Simulation summary

According to hybrid DFT (HSE06), Ag on Mo's site in 2H-MoS2 (P63/mmc) (remark: less sure for a partly filled d or f shell) has a transition level below conduction band (0/-1) of 0.82 eV. According to harmonic transition-state theory on rev-vdW-DF2, the reaction Ru(dmpd)2* → Ru(CH$_{3}$C(CH)CHC(CH$_{2}$)CH$_{3}$)(dmpd)* + H* on Ru(10$\bar{1}$5) precovered with 5.9 NH per nm² (1.69 nm² cell, dmpd: 2,4-dimethylpentadienyl) (remark: this method missed its lab check on clean surfaces' barriers; the layer rearranges into a higher form than its reference, and a lower one may exist; the search may have missed a lower arrangement of the layer; may be too fast, as any rise to the separated fragments isn't counted) has a log10 of the forward rate constant in s⁻¹ (200 °C) of 11.0, a log10 of the forward rate constant in s⁻¹ (300 °C) of 11.3, a log10 of the forward rate constant in s⁻¹ (400 °C) of 11.6 and a log10 of the reaction probability per collision from the gas (300 °C, if the layer doesn't block it) of 0.0. At the LAK on r2SCAN geometries level, a Zn atom (bonded to 4 O; 3.65 Å from the defect) at an O vacancy (charge +2; the missing O was bonded to 1 Ga and 2 Zn; nearest metals Ga at 1.9 Å, Zn at 2.6 Å, Zn at 3.0 Å, Ga at 3.0 Å and Zn at 3.6 Å) in amorphous Ga-Zn oxide (Ga:Zn = 1:2) (remark: such values missed their lab check; a learned potential made the glass) shows a quadrupole coupling C_Q of ⁶⁷Zn of -17.8 MHz. According to LAK with a full core hole on r2SCAN geometries, an O atom (neighbours Ga at 1.87 Å (which has 4 O), Ga at 1.88 Å (4 O), Ga at 1.92 Å (4 O); 2.9 Å from the defect) at an O vacancy (charge 0; the missing O was bonded to 1 In and 2 Ga; nearest metals Ga at 1.6 Å, In at 1.7 Å, Ga at 2.8 Å, Ga at 3.2 Å and Ga at 3.6 Å) in amorphous In-Ga-Zn oxide (In:Ga:Zn = 2:3:1) (1 eV broadening, energy scale calibrated to ZnO's measured peak) (remark: such values missed their lab check; a learned potential made the glass; includes a lasting rearrangement of the glass) has an onset of the O K-edge absorption (where the cross-section reaches 0.25 Mb) of 533.30 eV, a centroid of the O K-edge absorption (over 528 to 548 eV) of 538.52 eV, a peak energy of the O K-edge absorption (1st of 2 peaks) of 535.5 eV and a peak energy of the O K-edge absorption (2nd of 2 peaks) of 537.8 eV. At the B3LYP-D4/C-PCM level, the oxidation of the Si–Ge bond in the SiGe cluster model Si(OH)$_{3}$-GeH$_{3}$ by ClO⁻ in water (one-step oxidation, [etchant] = 1 M, 3 extra explicit H2O) (remark: this method missed its lab check; only the oxidant's O transfer was searched, and its Cl transfer may be much faster; ωB97M-V's barriers for Ge and SiGe are far above those from measured etch rates) shows a Gibbs energy rise at 25 °C (between the two points that set ωB97M-V's barrier) of 46.7 kJ/mol. At the DFT (r2SCAN) level, vacant O site in amorphous Sn–Zn oxide (Sn:Zn = 1:2) (remark: a learned potential made the glass; not checked against measurements) shows a standard deviation over sites of the lowest single-hop barrier (charge +2, the vacancy moves) of 0.32 eV. According to ωB97M-V/C-PCM//B3LYP-D4, H$_{3}$PO$_{4}$-mediated Si–O bond hydrolysis in Si(OH)$_{3}$–OSi(OSiH$_{3}$)$_{3}$ (SiO$_{2}$ cluster model) in water (3 additional explicit waters, etchant concentration 1 mol/L, associative mechanism, alternative to the lowest-energy path located) (remark: this method missed its lab check) has a Gibbs energy barrier at 25 °C (largest rise from the reactants or any minimum reached first) of 78.2 kJ/mol. At the r2SCAN+rVV10 level, an adsorbed Pb monomer on the clean (001) surface of beta-Mo$_{2}$N (remark: this method missed its lab check on metal adatoms; the slab's magnetism may be an artefact) shows an adsorption energy from the free atom (negative if bound) of -3.951 eV.